## aqueous-phase conversion of [VOF$_2$(H$_2$O)$_3$]⁺ to [VOF$_2$(OH)(H$_2$O)$_2$] with release of H⁺
LC-ωPBE-D3(BJ)/SMD//B3LYP-D4 with no outer waters and a literature proton hydration energy results
remark: the same calculation in ωB97M-V/SMD missed its lab check; the method's mean absolute error on like measurements is 4.1 log units
pKa at 25 °C: -8.5